DFT results

We ran r2SCAN on gadolinium gallium oxide (GdGaO$_{2}$) (R-3m) and found that its formation energy is -2.5 eV atom⁻¹.